Computed values

Formula & Case & Theory & Remark & Solute free-surface segregation energy, Ru fracture surface vs bulk Ru substitutional site (negative if favourable) [eV] \\
\hline
Mg at the Ru/TiN coincidence phase boundary, (0001) plane of Ru against the N-terminated (111) plane of TiN & one solute atom per 1.01 nm², matched at 16:13 surface cells, rotated by 13.9°, TiN strained by 0.3% and 0.3% & DFT (r2SCAN) & not checked against measurements; an idealized interface, with no sites tried inside the TiN & -1.68 \\